| compound | space group | case | functional | remark | result |
|---|---|---|---|---|---|
| SiH3⁻ + CF3 channel of dissociative attachment to SiH3(CF3) in the gas phase | - | - | CCSD(T)//ωB97X-D3(BJ) | not checked against measurements | thermochemical onset at 0 K 2.27 eV |
| the product complex of the gas-phase abstraction Pt(CH3)2(cod) + OH → Pt(cyclo[CH2CH2CHCHCH2CHCHCH])(CH3)2 + H2O | - | doublet; cod: 1,5-cyclooctadiene | r²SCAN-D4//ωB97X-D3(BJ) | not checked against measurements | H_rel (298 K, separated reactants as zero) -150.9 kJ/mol |
| gaseous [Ca(OtBu)2]2 | - | - | PBE0-D3(BJ) | - | dipole moment μ 8.70 D; highest occupied molecular orbital (HOMO) energy -5.80 eV; calculated E_LUMO − E_HOMO 4.43 eV; zero point energy 1312.1 kJ/mol; S°(298 K) 818 J/(mol K); harmonic wavenumber of the strongest infrared band 3116 cm⁻¹ |
| InH⁺ + NH3 + 2e⁻ channel in electron ionization of gas-phase InH(NH3) | - | - | PBE0-D3(BJ)//ωB97X-D3(BJ) | not checked against measurements | thermochemical onset at 0 K 8.31 eV |
| bare (0001) face of ruthenium | - | reaction AlH3(NMe3) → AlH2(NMe3)* + H* (AlH3(NMe3) = trihydrido(trimethylamine)aluminium), in-plane cell area 1.01 nm² | r²SCAN+rVV10 | not checked against measurements | adsorbed-product state energy with respect to the isolated reactants -4.67 eV |
| bare (110) face of tungsten | - | reaction [C2H6N]* + HfCp2Me2 → Me* + [C2H6N]Hf(C5H5)2Me (HfCp2Me2 = bis(cyclopentadienyl)dimethylhafnium) at a full inhibitor layer of bis(dimethylamino)dimethylsilane (bound by SiMe2(NMe2)2 → SiC4H12N* + C2H6N*; 1.3 per nm²), 1.48 nm² slab cell, gas phase at 10 Pa | transition-state theory on rev-vdW-DF2//r²SCAN+rVV10 | not checked against measurements; with estimated vibrations | lg(r_net / s⁻¹) per site, competing pathways excluded, T = 150 °C -19.8; lg(r_net / s⁻¹) per site, competing pathways excluded, T = 250 °C -16.8; lg(r_net / s⁻¹) per site, competing pathways excluded, T = 350 °C -14.7 |
| bare (110) face of molybdenum | - | reaction acetone → C3H5O* + H* (by C-H scission), in-plane cell area 1.12 nm² | r²SCAN+rVV10 | - | dTS(C–H) of the bond cleaved in the reaction 1.51 Å; lower bound on the imaginary frequency of the transition state 950 cm⁻¹; ZPE(TS) − ZPE(separated reactants) -0.13 eV |
| aqueous cleavage of the Ga-O bond of Ga(OH)2(H2O)-OSn(OH)3 (a cluster model of an oxide of In, Ga, Zn or Sn, such as IGZO or ITO) by HF with H3O⁺ | - | route starting with metal binding of the new group, in 1 M pre-associated etchant with 3 extra explicit solvent waters | LC-ωPBE-D3(BJ)/SMD//B3LYP-D4 | this method missed its lab check; the metal has fewer neighbors than in many solids, so may react far more easily than its film; the metal may hold too few waters; ωB97M-V's barriers on metals are below measured ones; forms with a further bridge, which can be much lower, were left out | activation free energy at 25 °C (largest rise from the reactants or any earlier minimum) 26.0 kJ/mol; common logarithm of the transition-state theory (TST) rate per bond per second with 1 molar pre-associated etchant at 25 °C 8.2 |
| wurtzite AlN containing 33.3 at.% erbium relative to total cations | - | zero pressure, one Al32Er16N48 SQS | r²SCAN+rVV10 | the same calculation in HSE06 missed its lab check; 4f levels left out | calculated E_gap (counting any defect levels) 3.31 eV |
| Pd2Si | P-62m | free-standing 1.12 nm thick (10-10) film, 14 atomic layers, both faces Pd-terminated and cut 0.34 Å above the next Si layer | RPBE on rescaled r²SCAN geometries | this method missed its lab check on elements' work functions | work function Φ 4.52 eV |
| SiGe (space group F-43m) doped with Pb to 1.5×10²¹ cm⁻³ (6.25% substitution of Ge) | - | periodically doped ordered alloy, neutral impurities, r2SCAN cell parameters from before doping, excluding SOC | TASK on r²SCAN geometries | the same calculation in HSE06 missed its lab check; other states lie between the host-like edges | calculated Eg(doped) − Eg(undoped), taken between host-like band edges -0.109 eV |
| cubic yttrium(III) oxide | - | defect pair of a substitutional Si impurity at the Y site and interstitial O, defect charge +1, Y site with CN = 6, host d(Y–O) = 2.25–2.33 Å | r²SCAN | - | atoms-in-molecules (AIM) charge of one oxygen atom 0.9 Å from the defect's center -0.88 e; atoms-in-molecules (AIM) charge of one oxygen atom 1.9 Å from the defect's center -1.56 e; atoms-in-molecules (AIM) charge of one oxygen atom 2.0 Å from the defect's center -1.59 e; atoms-in-molecules (AIM) charge of one oxygen atom 2.1 Å from the defect's center -0.77 e; atoms-in-molecules (AIM) charge of one oxygen atom 2.3 Å from the defect's center -1.59 e; atoms-in-molecules (AIM) charge of one oxygen atom 2.8 Å from the defect's center -1.42 e |
| α-cristobalite SiO2(101) with 4.9 F per nm² | - | Cl atom (bonded to Zr; one of 4 alike) of intact adsorbed ZrCl4, coverage 0.61 per nm² | r²SCAN+rVV10 | - | bond length d(Cl-Zr) 2.32 Å; height above the topmost non-hydrogen atom of the adsorbate-free surface 4.2 Å |
| loss of one Cl atom from adsorbed RhCl(PF3)2 to the Rh(111) surface, leaving Rh(PF3)2* and Cl*, at a NH precoverage of 5.7 per nm² | - | slab cell with a surface area of 1.57 nm² | r²SCAN+rVV10//rev-vdW-DF2 | the same calculation in rev-vdW-DF2 missed its lab check on clean surfaces' barriers; the slab's lower magnetic state isn't used | Ea from the adsorbed reactant 0.42 eV; Ea,app (from the gas-phase reactant) -3.05 eV; TS energy shift, covered minus clean surface, gas-referenced 0.61 eV |
| zircon-type hafnium orthosilicate | - | substitutional Al impurity at the Si site, M_tot = 1 μ_B at q = 0, M_tot = 0 μ_B at q = -1 | r²SCAN | the same atoms are lower as another defect | ΔQ (0/-1) 1.05 amu^½ Å; peak atomic displacement for the 0/-1 charge-state pair 0.03 Å |
| isolated neutral Zr–Sb diatomic system | - | lowest electronic state found, relative to the separated-atom limit | scalar-relativistic MP2 | not checked against measurements; less sure, as one determinant describes the pair poorly | energy relative to the separated atoms at R = 1.8 Å 8.855 eV |
| gas-phase reaction Al(CH3CH(CH3)O)Cl2 → Al(CH3CH(CH3)O)Cl + Cl | - | - | PBE0-D3(BJ) | not checked against measurements | ΔHr(T = 298 K) 476.2 kJ/mol; molar reaction entropy at 298 K, 1 bar 137 J/(mol K) |
| indium(III) arsenide | - | substitutional Si impurity at the As site | DD-RSH-CAM | this method missed its lab check | maximum stable charge state 0.00 e; lowest stable net charge -1 e |
| reaction Ir(Me-amd)* → Ir(CH3NC(CH3)NCH2)* + H* on Al/Ir-terminated IrAl(110) | - | Me-amd: N,N'-dimethylacetamidinate | harmonic transition-state theory on r²SCAN+rVV10//rev-vdW-DF2 | the same calculation in rev-vdW-DF2 missed its lab check on barriers | log10 of the forward rate coefficient in s⁻¹ at 200 °C 8.4; log10 of the forward rate coefficient in s⁻¹ at 300 °C 9.0; log10 of the forward rate coefficient in s⁻¹ at 400 °C 9.4; common logarithm of the rate constant of the back reaction in s⁻¹ per site, at 300 °C and unit coverages 5.6 |
| Ge | Fd-3m | Sb on Ge's site at the 90° Shockley partial, Burgers vector 1/6⟨112⟩, line along ⟨110⟩, glide plane (111), core structure: glide set, with the double-period reconstruction, one defect per 16.1 Å of line | r²SCAN | this method missed its lab check in Si | binding energy to the dislocation in charge state +1 (positive = attractive) 0.23 eV |
| alpha-germanium monoselenide | - | substitutional W impurity at the Ge site | r²SCAN+rVV10 | this charge state isn't settled | distance between W and its nearest neighbor Ge in the -2 charge state 2.46 Å; off-centre displacement of the W atom at charge -2 0.89 Å |
| near-interface Ga dangling bond with three N back-bonds at Si3N4 on both polar faces of GaN | - | d = 0.6 Å into GaN, interface 1: Ga-polar GaN(0001)/Si3N4 | HSE | one site in one model; shallow levels aren't counted | lowest-energy charge state with the Fermi level at the GaN valence band edge 1 e; thermodynamically stable charge state at EF = E_CBM in GaN -1 e |
| gas-phase reaction Ta(NEtMe)5 → TaH(NEtMe)4 + MeN=CHMe | - | - | ωB97M-V//PBE0-D3(BJ) | not checked against measurements | 298 K reaction enthalpy 135.7 kJ/mol; ΔG (298 K, 1 bar) 73 kJ/mol; ΔG (500 K, 1 bar) 30 kJ/mol; ΔG (700 K, 1 bar) -12 kJ/mol |
| loss of one H atom from adsorbed CH3 to the surface, forming CH2* and H*, on Al-terminated Al3Ti(110) | - | - | harmonic transition-state theory on rev-vdW-DF2 | this method missed its lab check on barriers | log10 of the forward rate coefficient in s⁻¹ at 200 °C 3.3; log10 of the forward rate coefficient in s⁻¹ at 300 °C 4.8; log10 of the forward rate coefficient in s⁻¹ at 400 °C 5.8; common logarithm of the rate constant of the back reaction in s⁻¹ per site, at 300 °C and unit coverages 6.3 |